Calculated properties

HSE12 gives S2As2O9 in P21/c (at 1.5 GPa) (remark: doubtful: the result may have an error that comes from the set-up or the analysis) a mean electron effective mass of 1.54 electron masses. DFT-r2SCAN predicts that Hf3NbC2Si2 in P-3m1 (P-3m1 order with 0% unlike pairs) (remark: doubtful) has an energy relative to the P3m1 order of -5.710 meV/atom. revM11 gives Sb2TeO6 in Cmce an onset of strong absorption (10 per μm) of 7.896 eV, a reflectance at 589 nm of 10.22 %, a refractive index at 589 nm of 1.940, an extinction coefficient at 589 nm of 0.000, a refractive index at 193 nm of 2.181 and an extinction coefficient at 193 nm of 0.000. DFT (LDA) gives Y4HfRh5 in P4/mmm, tetragonal a density of states within about 0.2 eV of the Fermi level of 0.500 states/eV per atom. rVV10 gives C6H8B2O4 in P-1, triclinic a calculated band gap of 3.16 eV. DFT-HSE06 gives ordered Zn0.25Hg0.75Se0.5Te0.5 in Cmm2, orthorhombic (remark: doubtful: it includes the strain energy of another functional's geometry) a formation energy of -0.38 eV per atom. AM05 predicts that NbCo3Ge2 in P63/mmc has a net magnetic moment of 0.02 μB per atom. DFT-PBEsol gives VRu in Imma, orthorhombic a density of states within about 0.2 eV of the Fermi level of 0.896 states/eV per atom and a mean Fermi velocity of 3.654 10⁵ m/s. DFT-PBEsol gives ordered Al0.75Ga0.25O in C2, monoclinic ((001) in-plane biaxial strain of +2%) a hole mass (harmonic mean over directions) of 1.136 m_e, a median energy of the optical transitions of 6.224 eV, an energy relative to the unstrained cell of 8.717 meV/atom and a mean in-plane stress, positive in tension of 5.527 GPa. WC gives ZnY2Pd3 in P4/mmm (+2% biaxial strain in the (001) plane, other dimensions held) (remark: doubtful: the k-mesh, or the interpolation on it, may be too coarse) a density of states within about 0.2 eV of the Fermi level of 0.513 states/eV per atom. DFT-PBEsol predicts that RbNbCl6 in C2/m, monoclinic (remark: doubtful: it relaxed to a cell whose proportions differ from the given one's by over 8%) has a bulk modulus of 12 GPa. evGW0@r²SCAN predicts that C6Br4O6Ru2 in C2/m, monoclinic (external pressure of 2 GPa) has a calculated band gap of 4.93 eV. DFT (LDA) gives ordered Mg0.5Cd0.25Zn0.25S in P3m1, trigonal a calculated smallest direct gap of 1.681 eV. PET-OMat-S (machine-learned potential) gives MgCu2GeTe4 in Fmm2, orthorhombic a volume of 29.2 Å³ per atom. vdW-DF-cx gives SnBiS in C2/m, monoclinic a volume of 30.0 Å³ per atom. DFT-r2SCAN predicts that PbS2 in Pnma has a volume of 27.3 Å³ per atom. DFT-PBEsol predicts that Rh7Zn in Fm-3m, cubic has a lowest optical phonon at the zone centre (negative if imaginary) of 116.6 cm⁻¹. GFN1-xTB (tight binding) gives ordered WTe0.25S1.75 in R3m, rhombohedral (remark: doubtful: it relaxed to a cell whose proportions differ from the given one's by over 8%) a lowest optical phonon at the zone centre (negative if imaginary) of 102.0 cm⁻¹. SevenNet-l3i5 (machine-learned potential) predicts that Mg3Zn3Se5Te in P3m1, trigonal (remark: without LO-TO splitting) has a highest zone-center phonon frequency of 288 cm⁻¹. DFT-r2SCAN gives V3WCN2 in Imm2, orthorhombic ((010) in-plane biaxial strain of +1.2%) a calculated band gap of 0.00 eV. DFT-PBEsol gives ordered La2Ru2Al0.5Ga0.5 in C2, monoclinic a lattice constant a of 10.08 Å, a lattice constant b of 5.615 Å, a lattice constant c of 7.919 Å, a density of 8.276 g/cm³, a mean distance to the nearest neighbour of 2.650 Å and a β of the conventional cell of 108.9 °. r²SCAN+D3(BJ) predicts that WMo2Se6 in P-6m2, hexagonal ((0001) in-plane biaxial strain of -1.5%) has a volume of 20.6 Å³ per atom. DFT-PBEsol predicts that Li2RhGa in F-43m, cubic ((001) in-plane biaxial strain of -1.2%) has a density of states within about 0.2 eV of the Fermi level of 0.328 states/eV per atom, a mean Fermi velocity of 7.734 10⁵ m/s, an energy relative to the unstrained cell of 1.330 meV/atom and a mean in-plane stress, positive in tension of -1.192 GPa. PET-OMat-S (machine-learned potential) predicts that In3Al3P4As2 in P3m1 (+2% biaxial strain in the (0001) plane) has a volume of 25.2 Å³ per atom.